As measured, GaP (F-43m) has an electron mass of 0.25 m_e (n-type, cyclotron mass, B along [100], pulsed-field cyclotron resonance). At the DFT-PBE level, wurtzite GaP [P63mc] (-1% biaxial strain in the (0001) plane) (remark: doubtful) shows an electron effective mass of 0.33 mₑ.